Simulation summary

When La2Pt4Zn3Sn in P-4m2, No. 115 is calculated with DFT-r2SCAN, the lightness (L*) is 77, the a* (CIELAB colour) is 1, the CIELAB yellow-blue coordinate b* is 4 and the C* is 5.
When AgMn2InTe4 in I-42m, No. 121 is calculated with r2SCAN+rVV10, the conduction-band effective mass is 0.78 m_e.
We ran DFT-r2SCAN on Ca6Ga2NF in Fm-3m, No. 225 and found that its reflectance at 450 nm is 41 %, its reflectance at 550 nm is 28 %, its reflectance at 633 nm is 29 % and its reflectance at 650 nm is 29 %.
We ran r2SCAN+U on CrV2O6 in Pc, No. 7 and found that its Curie temperature TC is 94 K, its mean-field estimate of the ordering temperature is 180 K, its Curie–Weiss temperature is 125 K, its total magnon bandwidth W_mag is 114 meV, its spin-wave stiffness coefficient is 55 meV Å² and its A_exch is 0.98 pJ/m.